DFT results

Within GGA-PBEsol, Ga6As5Sb [Pm] is found to have an optical reflectance for 589 nm light of 43.53 %, a refractive index n (λ = 589 nm) of 4.351, a k at 589 nm of 1.480, a refractive index n (λ = 193 nm) of 0.951 and a k at 193 nm of 2.505.
trigonal InSc2AlO5 [P3m1, trigonal] was studied in r2SCAN+rVV10, where its optical reflectance for 589 nm light equals 10.29 %, its refractive index n (λ = 589 nm) equals 1.185, its k at 589 nm equals 0.714, its refractive index n (λ = 193 nm) equals 2.516 and its k at 193 nm equals 1.254.
tetragonal In2GaTe2S [P4mm, tetragonal] was studied in r2SCAN+D3(BJ), where its optical reflectance for 589 nm light equals 30.93 %, its refractive index n (λ = 589 nm) equals 2.705, its k at 589 nm equals 1.393, its refractive index n (λ = 193 nm) equals 1.233 and its k at 193 nm equals 2.082.
Within GGA-PBEsol, orthorhombic SrGeZnSb2 [Cmc21, orthorhombic] is found to have an optical reflectance for 589 nm light of 55.10 %, a refractive index n (λ = 589 nm) of 3.889, a k at 589 nm of 3.278, a refractive index n (λ = 193 nm) of 0.653 and a k at 193 nm of 2.119.